Simulation summary

rutile ruthenium dioxide
functional: SCAN+rVV10
ΔE_f: -1.3 eV per atom
measured: formation enthalpy -72.8 kcal/mol (298 K)

ScGe2TaO8 (space group I-4)
functional: r²SCAN
ΔE_f: -2.6 eV per atom

vanadium hafnium niobium carbide (VHfNbC3) (space group P-3m1)
functional: r²SCAN+SOC
ΔE_f: -0.8 eV per atom

Hf2CS (space group R3m)
functional: RPA@r²SCAN
ΔE_f: -1.5 eV per atom

ferrous pyrophosphate (Fe2P2O7) (space group C2/m)
functional: r²SCAN
remark: doubtful: the run may have ended in a false, metastable or unconverged electronic or spin state
ΔE_f: -2.0 eV per atom

indium platinum silicide (InPt2Si2) (space group C2/m)
functional: HSE06
ΔE_f: -0.6 eV per atom

IrPt intermetallic (space group Pmma)
functional: LDA
ΔE_f: 0.2 eV per atom

ordered LiIn0.5Al0.5Se0.5S1.5 (space group P1)
functional: PET-OMat-S (machine-learned potential)
ΔE_f: -1.1 eV per atom

ordered Sb1.5P0.5As2Ga (space group Imm2)
functional: GGA-PBEsol
ΔE_f: 0.1 eV per atom

Hf2TaSn intermetallic (space group Ama2)
functional: mBEEF
ΔE_f: -0.2 eV per atom

tantalum boride (Ta3B4) (space group Immm)
functional: PET-OMat-S (machine-learned potential)
ΔE_f: -0.8 eV per atom

CuZnI3Br (space group P1)
functional: HSE06+D3(BJ)
ΔE_f: -0.7 eV per atom

dihafnium sulfide (Hf2S) (space group P-3m1)
functional: r²SCAN+SOC
ΔE_f: -1.2 eV per atom

YPt5Al2 (space group I4/mmm)
functional: vdW-DF3-opt2
ΔE_f: -1.1 eV per atom

ordered Zr0.75Hf0.25Al2 (space group P3m1)
functional: r²SCAN
ΔE_f: -0.6 eV per atom

niobium platinum molybdenum selenide (NbPtMo2Se8) (space group Pmm2)
functional: rVV10
ΔE_f: -0.4 eV per atom

zinc copper arsenide (Zn2CuAs) (space group Fm-3m)
functional: HSE06
ΔE_f: 0.2 eV per atom

vanadium tin tungsten sulfide (V2SnWS8) (space group Pmm2)
functional: HSE06+D3(BJ)
ΔE_f: -0.8 eV per atom

CdGa4Bi4Te (space group R3m)
functional: GGA-PBEsol
ΔE_f: 0.0 eV per atom

Y3CuAl3Sn2 (space group P-62m)
functional: MS2
ΔE_f: -0.6 eV per atom

yttrium titanium tantalum oxide (YTi2TaO8) (space group I-4m2)
functional: LDA
remark: doubtful: it includes the strain energy of another functional's geometry
ΔE_f: -3.4 eV per atom

In3GaAsP3 (space group R3m)
functional: LDA
ΔE_f: -0.2 eV per atom

GaAl3N2As2 (space group P3m1)
functional: GGA-PBEsol
ΔE_f: -0.4 eV per atom

Ca2Al2In intermetallic (space group Immm)
functional: GGA-PBEsol
ΔE_f: -0.3 eV per atom

ordered Mg1.25Cd0.75C (space group P-43m)
functional: HSE06
ΔE_f: 0.5 eV per atom

LaPdZn2 intermetallic (space group R3m)
functional: SevenNet-l3i5 (machine-learned potential)
ΔE_f: -0.6 eV per atom

MoCo (space group Pmma)
functional: HSE06
ΔE_f: 0.5 eV per atom

ordered In0.4Ga0.6Sb0.4As0.6 (space group Imm2)
functional: r²SCAN+D3(BJ)
remark: doubtful: it includes the strain energy of another functional's geometry
ΔE_f: -0.3 eV per atom

lithium yttrium arsenide (Li3YAs2) (space group P-3m1)
functional: r²SCAN
ΔE_f: -1.2 eV per atom

Ta4CuAg3Al4 (space group P2/m)
functional: r²SCAN
ΔE_f: -0.1 eV per atom

BaCaZnSn intermetallic (space group F-43m)
functional: optB88-vdW
ΔE_f: -0.5 eV per atom

Au3AgBi2 intermetallic (space group I4/mmm)
functional: GGA-PBEsol
ΔE_f: 0.1 eV per atom